Computed values

polar o-phase (Pca21) HfO2 (100) film with 2 layers of metal ions and vacuum on both sides, polar axis [001], F-substituted surfaces, 2 O per 25 Å² on each face exchanged for 2 F apiece by r2SCAN+rVV10 (remark: not checked against measurements) => cation interlayer distance d_1,2, counted from the surface and averaged over the two sides of the slab 2.656 Å
polar o-phase (Pca21) Hf0.5Zr0.5O2 (001) film with 6 layers of metal ions and vacuum on both sides, polar direction c, Hf/Zr/Hf/Zr plane sequence, per 26 Å² cell the positive face gains 1 F⁻ and the negative face an equal number of H⁺ by r2SCAN+rVV10 (remark: not checked against measurements) => cation interlayer distance d_1,2, counted from the positive polar face 2.390 Å, cation interlayer distance d_2,3, counted from the positive polar face 2.510 Å, cation interlayer distance d_3,4, counted from the positive polar face 2.513 Å, cation interlayer distance d_4,5, counted from the positive polar face 2.539 Å, cation interlayer distance d_5,6, counted from the positive polar face 2.497 Å